triclinic Zn2SnSiSb2P2 [P1] | r²SCAN+rVV10 (remark: doubtful: it includes the strain energy of another functional's geometry) | energy of mixing from Zn2SnSiP4 and Zn2SnSiSb4 in the I-4 structure: 31.18 meV/atom